Computed values

[RPBE ΔSCF on r2SCAN+rVV10 geometries] pristine RuAl(110), F atom (bonded to Al and 2 Ru of the surface) of reacted SF4 (split into FS (on Ru), F (on Al) and 2 × F (on Al and Ru)), adsorbate coverage of 1.00 per nm² (remark: not checked against measurements; other products may be lower): ΔE_B(F 1s) + Φ(adsorbate-free surface), relative to the average over 4 F bonded to S in gaseous SF4 = -4.95 eV